* Mg₃Ti₅N₄ [P6₃/mmc]: r²SCAN formation enthalpy -1.3 eV atom⁻¹